DFT results

[r2SCAN with semicore states] a-InGaZnO4 (low density, 4.75 g/cc), O atom (bonded to 4 Zn at 1.84 to 2.08 Å), non-defective cell, melt-quench realization 3 (remark: such values missed their lab check; a learned potential made the glass): oxygen-17 quadrupolar coupling C_Q = 2.38 MHz